Crystal, Symmetry, Case, Method, Remark, Result
GaAl7N8, Cm, "Mo on Al's site, an ordered alloy, on the 4b site with 4 N neighbours at a mean 1.89 Å", HSE, -, zero phonon line (electron capture at charge +2) 3.64 eV; relaxation energy (electron capture at charge +2) 0.71 eV; mean phonon energy (electron capture at charge +2) 95 meV; lower bound on the Huang Rhys factor (electron capture at charge +2) 7.5; classical barrier to nonradiative capture (electron capture at charge +2) 3.02 eV; emission peak if radiative (electron capture at charge +2) 2.93 eV
clean CoSi2(111) with the surface stacking sequence Si/Co/Si, -, "Cl atom (in C2H6ClSi; bonded to Si) of reacted SiMe2Cl2 (split into C2H6ClSi (on Co) and Cl (on Co and Si)), θ = 0.91 nm⁻²", r²SCAN+rVV10, other products may be lower, bond length Cl-Si 2.12 Å; height above the adsorbate-free surface's top heavy atom 2.7 Å
rutile TiO2 with 1 N for O and 1 F for O in 8 formula units, -, "lowest arrangement found, stress-free, space group Cm", r²SCAN+rVV10, not checked against measurements, largest displacement of F from its ideal site 0.06 Å
reduced-density amorphous InGaZnO4 (ρ = 5.53 g cm⁻³), -, "In atom (bonded to 5 O; 3.34 Å from the defect) at interstitial H (charge -1; as a hydroxyl; nearest metals Zn at 2.6 Å, In at 2.8 Å, Ga at 2.9 Å, Ga at 2.9 Å and In at 3.1 Å)", HSE06 on r²SCAN geometries, "such values missed their lab check, which had only other elements; a learned potential made the glass; it may ionize in a larger cell; metals trap two of the electrons, and in HSE06 such forms are almost never as stable as charge +1", quadrupole coupling C_Q of ¹¹⁵In -362 MHz
unmodified HfO2(001) in the monoclinic phase, -, "ordered monolayer of the amine C4H11N (R-NH2 → RNH2*, R = butyl), 3.79 molecules/nm², 1 per cell", rev-vdW-DF2, -, number of gauche bonds in the tails 0 per cell; mean number of bonds to the surface 1 per molecule; bond length from the molecule's N to the surface's Hf 2.35 Å
"O3 adsorbed on Si0.5Ge0.5(100) with OH on the Si and H on the Ge of each dimer, on alternate sides of the row", -, molecularly adsorbed at 0.82 per nm², HSE06-D3//r²SCAN+rVV10, "not checked against measurements; the gap nearly closes, so it's sensitive to the cell and method; one random arrangement of the alloy; at best metastable, as a reacted form is lower in r2SCAN+rVV10; a bond of the surface opens", adsorption energy (negative if bound) -1.00 eV
zinc-blende InP, F-43m, "substitutional Ca on the In site, defects of charge -1 at 1 × 10²⁰ cm⁻³, no scattering by free electrons or holes", PBEsol (partly with r²SCAN force constants) + T-matrix and Boltzmann transport, the same calculation in r2SCAN missed its lab check on dopants that give free carriers; the defect's scattering is probably a little low, reduction of the lattice thermal conductivity at 300 K 65 %; added thermal resistivity at 300 K 37 m K/kW
rocksalt BaO, -, "stress-free, space group Fm-3m, pseudocubic axes a ≤ b ≤ c", GGA-PBEsol, -, lattice constant a 5.492 Å; lattice constant b 5.492 Å; lattice constant c 5.492 Å; volume per formula unit 41.41 Å³